{"compound": "CrIn₂F₆", "space_group": "P1̄", "method": "r2SCAN with spin–orbit coupling", "orbital moment per Cr atom for M ∥ [1 −0.38 0.38] [μB]": -0.035, "orbital moment per Cr atom for M ∥ [−0.05 0.85 1] [μB]": -0.013}
{"compound": "AuRuV", "space_group": "P4/nmm", "system": "recoil-free γ-ray resonance absorption by gold-197", "method": "DFT (r2SCAN)", "ΔEQ(Au) [mm/s]": -0.03, "electric field gradient Vzz at Au [×10²¹ V/m²]": -0.25, "Au-site field-gradient asymmetry parameter": 0.00}
{"compound": "Ge₄As₂Te₇", "space_group": "R3̄m", "system": "conduction-band electrons", "method": "r2SCAN with spin–orbit coupling", "remark": "The undoped crystal's own electrons and holes change the coefficient by 10 μV/K or more up to 10¹⁹ per cm³ at 300 K, up to 10²⁰ at 600 K and up to 10²⁰ at 900 K, and the second set's often at heavier doping and lower temperature too. Those values, of which some even have their sign reversed, hang on the gap, and on giving electrons and holes the same relaxation time. r2SCAN can close a real gap", "(S²σ/τ)_max at T = 300 K [×10¹⁰ W/(m K² s)]": 19}
{"compound": "Hg₃KRb₂F₁₂", "space_group": "P1̄", "method": "r2SCAN shifted to the HSE06 gap", "long-wavelength refractive index": 1.69, "ε_inf": 2.87, "refractive index at 589 nm": 1.32, "birefringence in the long-wavelength limit": 0.331, "birefringence (λ = 589 nm)": 0.649, "direct absorption edge (α = 1 μm⁻¹) [eV]": 1.92}
{"compound": "anhydrite (CaSO4)", "space_group": "Cmcm", "system": "at 300 K", "method": "DFT (r2SCAN)", "intragranular κ_lat along the a axis (grain size 100 nm) [W/m·K]": 4.8, "single-grain lattice thermal conductivity κl (b axis, 100 nm grain) [W/m·K]": 5.4, "grain-interior phonon thermal conductivity parallel to c at 100 nm grain size [W/m·K]": 4.8}
{"compound": "Ti₃FeS₆", "space_group": "R3̄", "method": "DFT (r2SCAN)", "spin-wave stiffness coefficient [meV Å²]": 830, "exchange stiffness parameter [pJ/m]": 4.3}
{"compound": "Fe2Pd8Pt", "space_group": "C2/m", "method": "DFT (r2SCAN)", "electric field gradient Vzz at Pt [×10²¹ V/m²]": -1.67, "Pt-site field-gradient asymmetry parameter": 0.36}
{"compound": "ZnCdO₂", "space_group": "Pna2₁", "system": "iron at the zinc position, growth conditions giving the lowest defect formation energy", "method": "r2SCAN with HSE06 band edges", "remark": "further charges may be stable; Its formation energy is below zero at every Fermi level, so either the crystal takes up this defect in bulk, or a competing phase that would limit it isn't listed", "formation energy ΔEf with the Fermi level at the center of the bandgap [eV]": -1.42}
{"compound": "AgBiS2", "space_group": "R-3m", "system": "Bi vacancy", "method": "hybrid DFT (HSE06)", "(+1/-3) CTL above the VBM [eV]": 0.32, "(+1/-3) CTL below the CBM [eV]": 0.79}
{"compound": "Bi₂IrSc₆", "space_group": "P6̄2m", "system": "recoil-free γ-ray resonance absorption by iridium-193", "method": "DFT (r2SCAN)", "ΔEQ(Ir) [mm/s]": 3.19, "electric field gradient Vzz at Ir [×10²¹ V/m²]": 20.7, "Ir-site field-gradient asymmetry parameter": 0.00}
{"compound": "VLiO₂", "space_group": "C2/m", "method": "r2SCAN with spin–orbit coupling", "orbital moment per V atom for M ∥ [1 0 0.53] [μB]": -0.031}
{"compound": "C₂₈H₁₈N₆", "space_group": "P1̄", "method": "r2SCAN+rVV10 shifted to the HSE06 gap", "refractive index at 589 nm": 1.41}
{"compound": "In₂AgAsS₂", "space_group": "I4̄m2", "system": "silver antisite on the indium site", "method": "hybrid DFT (HSE06)", "(-1/-2) CTL above the VBM [eV]": 0.76, "(-1/-2) CTL below the CBM [eV]": 0.04}
{"compound": "interface of GaP₁₋ₓSbₓ (x = 0.3125) with GaP₁₋ₓSbₓ (x = 0.5) on GaAs(001)", "method": "HSE06 with spin–orbit coupling", "remark": "the electron barrier from the first layer into the second and hole barrier from the first layer into the second missed their lab checks", "CBM of GaP₀.₅Sb₀.₅ relative to GaP₀.₆₈₇₅Sb₀.₃₁₂₅ [eV]": -0.088}
{"compound": "Ga₂FeSc₆", "space_group": "P6̄2m", "method": "r2SCAN with spin–orbit coupling", "magnetocrystalline anisotropy K [MJ/m³]": -0.071, "magnetocrystalline anisotropy (MCA) [meV per magnetic atom]": -0.082}
{"compound": "Ti₂La₂O₅Se₂", "space_group": "C2/m", "system": "conduction-band electrons", "method": "r2SCAN with spin–orbit coupling", "remark": "The undoped crystal's own electrons and holes change the coefficient by 10 μV/K or more up to 10¹⁹ per cm³ at 900 K, and the second set's often at heavier doping and lower temperature too. Those values hang on the gap, and on giving electrons and holes the same relaxation time. r2SCAN usually makes a gap too narrow. HSE06 gives these bands a gap of 1.50 eV", "(S²σ/τ)_max at T = 600 K [×10¹⁰ W/(m K² s)]": 16}
{"compound": "CoMn", "space_group": "P4/nmm", "method": "DFT (r2SCAN)", "atomic volume [Å³ per atom]": 12.3}
{"compound": "NiVP₂O₈", "space_group": "P2₁/m", "method": "r2SCAN+U", "rms vibrational amplitude of Ni in the a direction at 298 K [Å]": 0.072, "root-mean-square displacement of nickel atoms along b at 298 K [Å]": 0.075, "rms displacement of Ni along c at 298 K [Å]": 0.070, "rms vibrational amplitude of V in the a direction at 298 K [Å]": 0.062, "root-mean-square displacement of vanadium atoms along b at 298 K [Å]": 0.067, "rms displacement of V along c at 298 K [Å]": 0.062}
{"compound": "Be(0001)/KBr(001) interface", "method": "r2SCAN+rVV10", "interface distance d_int [Å]": 3.44}
{"compound": "Zn₃As₂O₈", "space_group": "P2₁/c", "system": "cobalt at the zinc position, Wyckoff site 2a, (x, y, z) = (0, 0, 0), atomic chemical potentials minimizing the defect formation energy", "method": "r2SCAN with HSE06 band edges", "remark": "further charges may be stable", "formation energy ΔEf with the Fermi level at the center of the bandgap [eV]": 0.25}
{"compound": "Cu2TiTe3", "space_group": "C2/m", "method": "r2SCAN with spin–orbit coupling", "remark": "The undoped crystal's own electrons and holes change the coefficient by 10 μV/K or more up to 10²⁰ per cm³ at 300 K, up to 10²⁰ at 600 K and up to 10²⁰ at 900 K, and the second set's often at heavier doping and lower temperature too. Those values hang on the overlap, and on giving electrons and holes the same relaxation time. r2SCAN can close a real gap", "intrinsic S(600 K) along the σ_max axis [μV K⁻¹]": 3}
{"compound": "Pt₃Ni", "space_group": "Pmm2", "method": "DFT (r2SCAN)", "mean Bader effective charge QB of Ni [e]": 0.52, "mean Bader effective charge QB of Pt [e]": -0.17}
{"compound": "MnBi₂TeO₈", "space_group": "C2/m", "method": "r2SCAN+U", "mean Bi Bader volume [Å^3]": 16.3, "mean Mn Bader volume [Å^3]": 9.8, "mean Te Bader volume [Å^3]": 8.9, "mean O Bader volume [Å^3]": 14.0}
{"compound": "Re(0001)/K-ended KMgF₃(001) interface", "method": "r2SCAN+rVV10", "interface distance d_int [Å]": 3.19}
{"compound": "BaSr4Te5", "space_group": "I4/mmm", "system": "holes", "method": "HSE06 with spin–orbit coupling", "(S²σ/τ)_max at T = 300 K [×10¹⁰ W/(m K² s)]": 5.4, "(S²σ/τ)_max at T = 600 K [×10¹⁰ W/(m K² s)]": 14, "(S²σ/τ)_max at T = 900 K [×10¹⁰ W/(m K² s)]": 24}
{"compound": "W₃Se₂S₄", "space_group": "P3m1", "system": "hole transport", "method": "HSE06 with spin–orbit coupling", "maximum S²σ/τ at 600 K for abs(S) ≥ 100 μV/K [×10¹⁰ W/(m K² s)]": 5.1, "maximum S²σ/τ at 900 K for abs(S) ≥ 100 μV/K [×10¹⁰ W/(m K² s)]": 8.4}
{"compound": "Pr3Pd6Sb5", "space_group": "Pmmn", "system": "neutral Sb vacancy, site 2a at 0.25 0.25 0.84, Sb-rich", "method": "DFT (r2SCAN)", "remark": "ends as Pd on Sb's site, 4.0 Å from a vacancy of Pd", "change in total magnetic moment excluding 4f moments [μB]": 0.0}
{"compound": "NaPr2IrO6", "space_group": "P21/c", "method": "DFT (r2SCAN)", "√⟨u²⟩ per Cartesian component for Na at 298 K [Å]": 0.085, "√⟨u²⟩ per Cartesian component for Pr at 298 K [Å]": 0.076, "√⟨u²⟩ per Cartesian component for Ir at 298 K [Å]": 0.058, "√⟨u²⟩ per Cartesian component for O at 298 K [Å]": 0.087}
{"compound": "cubic C(110) on an orthorhombic Sc₂S₃(001) substrate", "method": "r2SCAN+rVV10 with HSE06 band edges", "VBM of C relative to Sc₂S₃ [eV]": -0.17, "CBM of C relative to Sc₂S₃ [eV]": 3.20}
{"compound": "CuPt₂Rh", "space_group": "R3̄m", "method": "r2SCAN with spin–orbit coupling", "magnetocrystalline anisotropy K [MJ/m³]": 1.71, "magnetocrystalline anisotropy (MCA) [meV per magnetic atom]": 0.60}
{"compound": "ScCrSi", "space_group": "Pnma", "method": "r2SCAN with spin–orbit coupling", "magnetocrystalline anisotropy K [MJ/m³]": 0.19, "magnetocrystalline anisotropy (MCA) [meV per magnetic atom]": 0.062}
{"compound": "Co₃MoTi₄", "space_group": "P4/mmm", "method": "DFT (r2SCAN)", "bulk elastic modulus [GPa]": 163}